1. Sn3Sc3Si2 (P-62m, No. 189): OFR2 (remark: doubtful: it includes the strain energy of another functional's geometry) energy of mixing from Sc3Si5 and Sc3Sn5 in the P-62m structure 19.40 meV/atom